Simulation summary

Formula  Symmetry  Theory  Result
Au5GaSb  P4/mmm  DFT (r2SCAN)  absolute value of eQV_zz/h at the antimony nucleus 146 MHz; highest nuclear quadrupole resonance frequency of antimony 43.8 MHz
SrCaLa2Ru  No. 123  DFT (r2SCAN)  absolute value of eQV_zz/h at the calcium nucleus 5.51 MHz; highest nuclear quadrupole resonance frequency of calcium 1.18 MHz; Vzz at the La nucleus 8.93 ×10²¹ V/m²; electric field gradient asymmetry η at the lanthanum nucleus 0.59; absolute value of eQV_zz/h at the lanthanum nucleus 44.5 MHz; highest nuclear quadrupole resonance frequency of lanthanum 9.17 MHz
CsKWF6  No. 163  r²SCAN+U  absolute value of eQV_zz/h at the potassium nucleus 2.66 MHz; highest nuclear quadrupole resonance frequency of potassium 1.33 MHz; Vzz at the W nucleus 37.6 ×10²¹ V/m²; electric field gradient asymmetry η at the tungsten nucleus 0.00; Vzz at the F nucleus 8.02 ×10²¹ V/m²; electric field gradient asymmetry η at the fluorine nucleus 0.41
Zr5GeBi2  No. 55  DFT (r2SCAN)  absolute value of eQV_zz/h at the bismuth nucleus 116 MHz; highest nuclear quadrupole resonance frequency of bismuth 19.2 MHz